First-principles data

MoF6 on the bare (0001) facet of hexagonal La2O3, associative (non-dissociative) adsorption at 0.83 nm⁻²; RPBE-D3//r²SCAN+rVV10 (remark: not checked against measurements; partly dissociated, with a bond stretched by over 18%; at best metastable, as a reacted form is lower in r2SCAN+rVV10; a bond of the surface opens); adsorption energy, negative when adsorption is favourable -2.19 eV
zinc-blende GeSi in F-43m, Sc on Si's site, in the growth that favours it most, with chemical potentials relative to the elements of -1.79 eV for Sc and 0 eV for Si; r²SCAN with HSE06 band edges (remark: a lower state may be missing; not checked against measurements); defect formation energy at the valence band maximum (q = 0) 3.27 eV
surface-fluorinated monoclinic ZrO2(-111) (F coverage: 18.0 atoms/nm²), ligand transfer F* + TiCl4 → Cl* + TiFCl3, which hands Cl to a top Zr atom (originally bonded to 5 F and 3 O; already with 2 Cl in place of as many F), 1.33 nm² supercell; rev-vdW-DF2//r²SCAN+rVV10 (remark: r2SCAN+rVV10 missed its lab check on barriers; a lower path may exist; other bonds change too; the products lie above the transition state; the saddle covers only part of the step; the starting surface has a lower form; the surface is metastable, as it has a lower form); transition-state energy relative to the separated reactants -0.07 eV
monoclinic HfO2, missing O atom next to Ba incorporated on the Hf sublattice (v_O–Ba_Hf), O sublattice position coordinated by 3 Hf atoms, mean separation 2.08 Å, total spin magnetization 0 μB (charge state 0), 1 μB (charge state -1); HSE06 (remark: the host also self-traps holes; from an extrapolated curve; such barriers missed their lab check, and real ones can be far lower); nonradiative hole capture barrier in the Marcus approximation, charge state -1 before capture 2.12 eV